With r2SCAN, we obtain for an O atom (bonded to 2 In and 2 Zn; 3.92 Å from the defect) at interstitial H (charge -1; as a hydroxyl; nearest metals Zn at 2.4 Å, Ga at 2.5 Å, Ga at 2.5 Å, In at 2.7 Å and Zn at 3.2 Å) in glassy InGaZnO4 (remark: not checked against measurements; a learned potential made the glass; metals trap two of the electrons, and in HSE06 such forms are almost never as stable as charge +1; includes a lasting rearrangement of the glass; without the cell's charged background, about 0.2 eV higher per unit of positive charge; with the core hole its sign may differ) an initial-state O 1s binding-energy shift (relative to its element's mean in the defect-free film) of 0.22 eV and an initial-state O 1s binding-energy shift (relative to the same atom without the defect) of 0.56 eV.